First-principles data

Task: estimate the r2SCAN+rVV10 result for a single Nb atom adsorbed on Mo(110).
Answer: shortest interatomic distance to Mo at the top of the lowest hopping barrier 2.41 Å, saddle-point height over the outermost atom of the clean surface, lowest-energy hopping path 1.92 Å, Bader charge at the transition state of the lowest-barrier hop 0.36 e and magnitude of the adatom's Hirshfeld spin moment at the transition state of the lowest-barrier hop 0.00 μB